Computed values

Formula & Symmetry & Method & Remark & Result \\
\hline
NaPtF$_{6}$ & P312, no. 149 & r²SCAN & - & sizes of spin moments (with spin-orbit coupling, Pt) 0.20 μB \\
MgBi$_{2}$ & I4/mmm, no. 139 & r2SCAN+rVV10 & - & states at Fermi level with spin-orbit coupling 0.50 per eV per atom \\
SrZnIn$_{3}$ & Cmcm, no. 63 & r²SCAN & metallic, and in good metals electrons carry most of the heat & bulk over shear modulus 1.74; longitudinal sound speed 3.60 km/s; transverse sound speed 2.06 km/s; mean sound speed 2.28 km/s; Debye temperature 230 K; minimum lattice thermal conductivity 0.49 W/(m K) \\
Y3Pd2In2 & Cmmm & r²SCAN & - & electrons per atom (filled shells, In 5p) 2.3; band centre from the Fermi level (filled shells, In 5p) -2.05 eV \\
CaLaRh & P3m1, no. 156 & r2SCAN+rVV10 & - & resistivity times mean free path along worst axis 65.9 ×10⁻¹⁶ Ω m² \\
Ba$_{2}$Cu(BO$_{3}$)$_{2}$ & C2/m, no. 12 & r²SCAN & - & gap slope with pressure 11.9 meV/GPa; calculated gap slope with log volume -0.67 eV; calculated least direct gap slope with log volume -0.60 eV; log moment slope with log volume -0.02; hydrostatic bulk modulus 56.2 GPa \\
Ca3Ni2Zn2As4 & P-3m1 & r²SCAN & - & electrons per atom (filled shells, As 4p) 4.6; band centre from the Fermi level (filled shells, As 4p) -2.89 eV \\
Rb$_{2}$ZrBr$_{4}$F$_{2}$ & C2/m, no. 12 & r2SCAN+rVV10 & - & electrons per atom (filled shells, Rb 4p) 6.0; band centre from the valence band top (filled shells, Rb 4p) -9.11 eV; electrons per atom (filled shells, Zr 4d) 1.9; band centre from the valence band top (filled shells, Zr 4d) -3.04 eV; electrons per atom (filled shells, Br 4p) 5.5; band centre from the valence band top (filled shells, Br 4p) -1.33 eV \\
cubic LaO$_{6}$Ra$_{2}$Ru & Fm$\bar{3}$m, no. 225 & r²SCAN & - & mean Bader charge (Ra) 1.62 e; mean Bader charge (La) 2.06 e; mean Bader charge (Ru) 2.14 e; mean Bader charge (O) -1.24 e \\
ScHf$_{2}$Zn & I4/mmm, no. 139 & r²SCAN & - & reflectance (450 nm) 47 %; reflectance (550 nm) 53 %; reflectance (633 nm) 51 %; reflectance (650 nm) 51 % \\
molybdenum sulfide selenide & P$\bar{3}$m1, no. 164 & r2SCAN+rVV10 & - & bulk over shear modulus 1.75; longitudinal sound speed 3.92 km/s; transverse sound speed 2.24 km/s; mean sound speed 2.48 km/s; Debye temperature 275 K; minimum lattice thermal conductivity 0.64 W/(m K) \\
LiPdGa2 & Fm-3m & r²SCAN & - & mean Bader charge (Li) 0.85 e; mean Bader charge (Pd) -1.03 e; mean Bader charge (Ga) 0.09 e \\
C$_{12}$H$_{10}$BrN$_{3}$O$_{2}$S & P$\bar{1}$, no. 2 & r2SCAN+rVV10 & - & volume 10.9 Å³ per atom \\
CoNi$_{6}$Al & P4/mmm, no. 123 & r²SCAN & - & field gradient Vzz (Co) -4.49 ×10²¹ V/m²; field gradient's asymmetry (Co) 0.00; quadrupole coupling size (Co) 45.5 MHz; highest NQR line (Co) 9.76 MHz; field gradient Vzz (Al) -0.09 ×10²¹ V/m²; field gradient's asymmetry (Al) 0.00 \\
potassium hexafluororuthenate(V) & R$\bar{3}$m, no. 166 & r²SCAN & - & bulk over shear modulus 2.20; longitudinal sound speed 3.15 km/s; transverse sound speed 1.68 km/s; mean sound speed 1.87 km/s; Debye temperature 226 K; minimum lattice thermal conductivity 0.60 W/(m K) \\
Ta3Nb2Au2 & P-1 & r²SCAN & - & field gradient Vzz (Nb) 2.90 ×10²¹ V/m²; field gradient's asymmetry (Nb) 0.79; quadrupole coupling size (Nb) 22.4 MHz; highest NQR line (Nb) 3.55 MHz \\
Ca2GaGe & P21/m & r²SCAN & - & states at the Fermi level 0.37 per eV per atom \\
LaPd2Al10 & Fmmm & r²SCAN & - & field gradient Vzz (La) -4.29 ×10²¹ V/m²; field gradient's asymmetry (La) 0.24; quadrupole coupling size (La) 21.4 MHz; highest NQR line (La) 4.55 MHz; field gradient Vzz (Pd) -7.17 ×10²¹ V/m²; field gradient's asymmetry (Pd) 0.10 \\
cubic CuIr$_{2}$S$_{4}$ & - & r²SCAN & - & bulk modulus 125 GPa \\
CoIr2 & P-3m1 & r²SCAN & - & formation energy 0.04 eV per atom \\
Cs$_{2}$Np$_{2}$VSe$_{6}$ & C2/m, no. 12 & r2SCAN+rVV10 & - & magnetisation 0.29 T \\
SrCeN2 & R-3m & r²SCAN & - & mean Bader basin volume (Sr) 17.6 Å³; mean Bader basin volume (Ce) 17.1 Å³; mean Bader basin volume (N) 16.9 Å³ \\
LiRh$_{2}$Be$_{2}$ & P4/mbm, no. 127 & r²SCAN & - & states at the Fermi level 0.30 per eV per atom \\
NbVS$_{5}$ & P2$_{1}$/m, no. 11 & r2SCAN+rVV10 & - & elastic constant (C11) 58.2 GPa; elastic constant (C12) 22.3 GPa; elastic constant (C13) 15.0 GPa; elastic constant (C22) 161 GPa; elastic constant (C23) 13.5 GPa; elastic constant (C33) 90.7 GPa \\